Computed values

Compound; Symmetry; Case; Theory; Remark; Result
O1 Zn1; P63mc; perfect 1/3⟨11-20⟩ basal screw dislocation, Burgers vector 1/3⟨11-20⟩, line along ⟨11-20⟩, core structure: shuffle set, in the middle of a six-membered ring, dipole array with cores 16 Å apart; DFT (r2SCAN); the same calculation in HSE06 missed its lab check; "highest filled level above the bulk valence band (with a bulk gap of 1.26 eV) 0.01 eV; lowest empty level above the bulk valence band (with a bulk gap of 1.26 eV) 1.19 eV"
gas-phase ion-pair formation e⁻ + PCl2(SMe) → PCl2⁺ + SMe⁻ + e⁻; -; -; r²SCAN-D4//ωB97X-D3(BJ); not checked against measurements; thermochemical threshold energy at 0 K 9.53 eV
CH4 on hydroxylated bixbyite In2O3(111) with 3.4 bridging OH per nm²; -; coverage 0.56 per nm², intact; r²SCAN+rVV10; -; "shortest nonbonded distance from adsorbate H to surface In 3.13 Å; largest change in C-H bond length on adsorption 0.004 Å"
(Al, Sb) co-doped rutile TiO2 with 2 Al and 2 Sb on Ti sites in 8 formula units; -; lowest arrangement found, stress-free, space group Cmmm, the ideal rutile cell's axes a ≤ b, single domain at 0 K and fixed strain; DFT (PBEsol); "the same calculation in r2SCAN+rVV10 missed its lab check; undoped rutile TiO2 comes out much too soft"; "lowest principal static permittivity 19.5; middle principal static permittivity 30.1; highest principal static permittivity 94.7"
oxidation of the Si–Si bond in the silicon cluster model SiH(SiH3)F-SiH3 by HO2⁻ in aqueous solution; -; 3 further explicit waters, etchant at 1 mol/L, multistep oxidation; PBE0-D3(BJ)/SMD//B3LYP-D4; "this method missed its lab check; the change with temperature is unreliable; rough, as its top isn't a saddle"; log10 of the Eyring rate per bond in s⁻¹ (80 °C, 1 mol/L of etchant) 7.4
Ruddlesden-Popper Sr2TiO4; -; stress-free, space group I4/mmm, the ideal Ruddlesden-Popper cell's axes a ≤ b, single domain at 0 K and fixed strain; DFT (PBEsol); the same calculation in r2SCAN+rVV10 missed its lab check; "permittivity between fields of ±1 MV/cm (along b) 82.1; polarization induced by 1 MV/cm (along b) 7.18 μC/cm²; energy density stored at 1 MV/cm (along b) 3.47 J/cm³"
nitrogen-doped polar orthorhombic HfO2 (space group Pca2_1), N on 3.12% of anion sites, compensating V_O on 1.56% of O sites; -; (001) film at +2% biaxial strain, Hf32O61N2 cell; DFT (r2SCAN); not checked against measurements; "mean static permittivity (at fixed strain) 23.9; static permittivity normal to the film (at fixed strain) 24.5; mean optical permittivity 4.76; static permittivity along the long axis a (at fixed strain) 20.7; static permittivity along b (at fixed strain) 26.6; static permittivity along the polar axis c (at fixed strain) 24.5"
gas-phase reaction SiF3(OCH2CF3) → SiF3 + OCH2CF3; -; -; a collision-limit estimate on CCSD(T)//PBE0-D3(BJ); not checked against measurements; "log10 of an upper bound on the high-pressure rate constant in s⁻¹ (200 °C) -39.0; log10 of an upper bound on the high-pressure rate constant in s⁻¹ (300 °C) -28.7; log10 of an upper bound on the high-pressure rate constant in s⁻¹ (400 °C) -21.5"
non-crystalline In–Ga–Zn oxide with [In]:[Ga]:[Zn] = 4:2:3; -; "O atom (bonded to 2 In and 2 Zn; 3.13 Å from the defect) at an O vacancy (charge 0; the missing O was bonded to 1 In, 1 Ga and 1 Zn; nearest metals Ga at 1.6 Å, Zn at 1.7 Å, In at 2.3 Å, In at 3.0 Å and Zn at 3.1 Å)"; HSE06 on r²SCAN geometries; "such values missed their lab check; a learned potential made the glass"; quadrupole coupling C_Q of ¹⁷O -3.12 MHz
Ga vacancy point defect near the junction of GaN(0001) and Al0.5Ga0.5N lattice-coherent with it in the plane; -; 6.0 Å into the Al0.5Ga0.5N from interface 2, the N face, (000-1), of GaN against Al0.5Ga0.5N, at a site bonded to 4 N; TASK; "one site in one model; a broken-symmetry spin state; the same calculation in HSE06 missed its lab check"; effective correlation energy U (charge 0) 0.84 eV
SiCl3OC(CH3)(CHC(CH3)(O)) adsorbed on Si-terminated PtSi(011) (axes b < a < c); -; -; detailed balance with unit sticking on r²SCAN+rVV10//rev-vdW-DF2; "the same calculation in rev-vdW-DF2 missed its lab check on binding energies; a lower, chelated state may have been missed"; "log10 of the desorption rate constant in s⁻¹ (200 °C) -11.8; log10 of the desorption rate constant in s⁻¹ (300 °C) -6.4; log10 of the desorption rate constant in s⁻¹ (400 °C) -2.7"
4H-SiC; -; Au_Si defect, on the hexagonal site of Si, net spin 1 μB at charge -2 and 0 μB at charge -3; hybrid DFT (HSE06); such barriers missed their lab check, and real ones can be far lower; "classical capture barrier from the configuration-coordinate curves (electron capture at charge -2) 0.05 eV; Marcus capture barrier (electron capture at charge -2) 0.05 eV"